First-principles data

Q: What does r²SCAN give for monoclinic Co$_2$O(PO$_4$) in C2/c?
A: The maximal altermagnetic spin-splitting energy is 0.35 eV, the mean altermagnetic band splitting is 0.068 eV and the energy of the lowest non-altermagnetic order relative to the lowest altermagnetic order is 58.2 meV per magnetic atom.